Crystal; Space group; Case; Functional; Result
PdAu2In; P4/mmm; -; r2SCAN-L; "N(E) within ~0.2 eV of EF 0.418 states/eV per atom; Fermi velocity averaged over the Fermi surface 7.231 10⁵ m/s"
KScHf2O6; Imm2; -; DFT-r2SCAN; theoretical smallest direct gap 4.584 eV
cubic perovskite SrSiO3; -; [110] axis strained uniaxially by -2.4%; DFT-r2SCAN; theoretical smallest direct gap 4.510 eV
La2RuGe; Amm2; -; DFT-PBEsol; "N(E) within ~0.2 eV of EF 0.699 states/eV per atom; Fermi velocity averaged over the Fermi surface 3.287 10⁵ m/s; G_Hill 19.47 GPa; Young's modulus (Voigt–Reuss–Hill average) 53.38 GPa; Voigt-Reuss-Hill Poisson ratio ν_VRH 0.371; polycrystalline longitudinal sound velocity 3.495 km s⁻¹"